Calculated properties

At the GGA-PBEsol level, BaPtIn5 (P4/mmm) shows a lowest zone-centre optic mode frequency (negative when imaginary) of 49.03 cm⁻¹, a phonon resistivity ρ_ph perpendicular to c at room temperature of 16.03 μΩ-cm, a c-axis ρ_e-ph at room temperature of 21.69 μΩ-cm, a λ_e-ph of 0.423 and an electron MFP at room temperature of 9.858 nm.
According to GGA-PBEsol, Y2Si3Ge (C2221) has a theoretical E_g of 0.00 eV.
According to r²SCAN, Ni3Si (#221) ([110]–[001] shear strain: +4.5%) has an electronic DOS in a window of about ±0.2 eV centered on the Fermi energy of 0.544 states/eV per atom, an avg. Fermi velocity v_F of 1.596 10⁵ m/s, an E_strain of 9.801 meV per atom and a shearing stress of 6.743 GPa.
At the GGA-PBEsol level, Ta2Nb7 (C2/m) shows a lowest zone-centre optic mode frequency (negative when imaginary) of 79.22 cm⁻¹.
At the LDA (VWN) level, O2PbTiZr (#63) shows an electronic DOS in a window of about ±0.4 eV centered on the Fermi energy of 0.687 states/eV per atom, an electron spin polarization in an energy window around E_F of 26.56 % and a maximum atom-resolved spin moment of 0.534 μ_B.
According to LDA, MnNiO6Pd (#149) (remark: doubtful: it includes the strain energy of another functional's geometry) has an enthalpy of formation of -1.14 eV per atom.
According to LDA, HfZrTi2S8 (P3m1) (-3% uniaxial strain along [11-20], other dimensions held) has an E_strain of 8.438 meV per atom and a tension-positive uniaxial stress of -4.756 GPa.
According to HSE, Al2Ga3N4P (#160) (ε_biax = -1% in the (10-10) plane) has an electronic DOS in a window of about ±0.2 eV centered on the Fermi energy of 0.043 states/eV per atom, an E_strain of 2.818 meV per atom and an average in-plane stress (tensile positive) of -3.556 GPa.